Computed values

aluminum nitride, silicon–carbon defect pair (Si_{Al}–C_{N}), charge +1, spin 1/2, about Cs symmetry, nucleus: Al with 4 N at 1.88 to 1.94 Å, 2.95 Å from the atom with the most spin | DD-PBE0 on HSE06 geometries (remark: the isotropic part lacks core polarization) | ²⁷Al Fermi contact coupling A_iso 7.17 MHz | ²⁷Al anisotropic hyperfine constant b (A∥ = a + 2b) 0.36 MHz